{"formula": "hexagonal Ti2VB6", "sg": "P6/mmm, hexagonal", "xc": "MACE-MPA-0 (machine-learned potential)", "remark": "without LO-TO splitting", "highest optical phonon frequency at Γ [cm⁻¹]": 969}
{"formula": "trigonal BaInAs", "sg": "P3m1, trigonal", "xc": "PBEsol on HSE06 bands+SOC", "300 K electron mobility averaged over x, y and z [cm²/(V s)]": 64.56, "in-plane (basal) electron mobility at 300 K [cm²/(V s)]": 75.44, "electron mobility (∥ c, 300 K) [cm²/(V s)]": 42.80, "300 K hole mobility μ_p, avg. over crystal directions [cm²/(V s)]": 204.6, "in-plane (ab) hole mobility at 300 K [cm²/(V s)]": 190.4, "c-axis hole mobility at 300 K [cm²/(V s)]": 232.9}
{"formula": "rhombohedral Na2PbSnCl6", "sg": "R3, rhombohedral", "case": "uniaxially strained by -1% along [0001]", "xc": "r2SCAN", "volume per atom [Å3/atom]": 28.5}
{"formula": "Heusler MnIr2Al", "sg": "Fm-3m, cubic", "measured": "a = 6.025 Å (L21, 298 K)", "xc": "r2SCAN", "crystallographic density D_x [g/cc]": 14.16, "average distance from each atom to its closest neighbor [Å]": 2.609, "a-axis lattice constant [Å]": 6.025, "average Ir-site bond length (8 nearest neighbors) [Å]": 2.609}